Computed values

Crystal; Space group; System; Functional; Remark; Result
W2CrS4Se2; P3m1; -; DD-r²SCANH; -; "calculated largest gap near E_F 1.013 eV; calculated ε(lowest unoccupied) − ε(highest occupied) 1.013 eV"
theta-Al2O3; C2/m; Cd substituting for Al (4-fold site), 1 in 16; DFT (PBEsol); doubtful: the cell isn't fully relaxed; "net spin magnetic moment per cell 1 Bohr magnetons; maximum spin magnetic moment on a single atom 0.157 Bohr magnetons"
Heusler NbRu2Al; -; lead substituting for niobium, 1 out of 8; r²SCAN+SOC; -; electronic density of states near the Fermi level (within about 0.4 eV) 0.259 states/eV per atom
Cr2Rh; Fd-3m; nickel substituting for chromium, 1 out of 16; r²SCAN+rVV10; -; ΔE_sub 0.22 eV
Ge6TeSe5; Cm; (010) surface, 17.8 Å film; LAK; doubtful: it includes the strain energy of another functional's geometry; specific surface energy 0.25 J/m2
Ni5Cu2Au2; Immm; -; BEEF-vdW; -; "electronic density of states near the Fermi level (within about 0.4 eV) 1.355 states/eV per atom; spin polarization around the Fermi energy -39.74 %; maximum spin magnetic moment on a single atom 0.375 Bohr magnetons"
Rb2In2As2O; C2/m; (010) surface, 6.4 Å film; MACE-MPA-0 (machine-learned potential); -; specific surface energy 0.39 J/m2
Ga6N2P3As; P3m1; neutral Ga vacancy (next to 3 N and 1 P), 48-atom cell, from the pure elements; PBEsol+D3(BJ); doubtful: it includes the strain energy of another functional's geometry; defect formation enthalpy ΔH_f 4.34 eV
CoNi3Cu2(0001) surface; P-3m1; 12.2 Å slab; EAM (force field); -; specific surface energy 1.87 J/m2
In8N5P3; Pm; neutral copper interstitial, 32-atom supercell, referenced to the pure elements; WC; doubtful: it includes the strain energy of another functional's geometry; defect formation enthalpy ΔH_f 1.20 eV
Cu2InAlS4; I-42m; -; r2SCAN meta-GGA; -; electron effective mass 0.20 m₀
In6NSb3As2; Cm; -; r2SCAN meta-GGA; -; electronic density of states near the Fermi level (within about 0.4 eV) 0.105 states/eV per atom
SrPb3Ti4O12; Amm2; antimony substituting for lead (site 1 of 3), 1 out of 6; HSE06 hybrid DFT; doubtful: the k-mesh, or the interpolation on it, may be too coarse; "calculated largest gap near E_F 3.057 eV; net spin magnetic moment per cell 0.003 Bohr magnetons; maximum spin magnetic moment on a single atom 0.001 Bohr magnetons"
Ta3B2; P4/mbm; Au substituting for Ta (12-fold site), 1 in 18; AM05; -; electronic density of states near the Fermi level (within about 0.4 eV) 0.299 states/eV per atom
Ag4Zn5; -; slab model of the (100) surface, ~8 Å thick ({110} of the parent cubic lattice), outermost Ag replaced by Mg; HSE06 hybrid DFT; -; calculated E_g 0.00 eV
platinum monoboride (PtB); I4/mmm; (100) face, 3.8 Å slab; HISS+SOC; doubtful; electronic density of states near the Fermi level (within about 0.2 eV) 0.323 states/eV per atom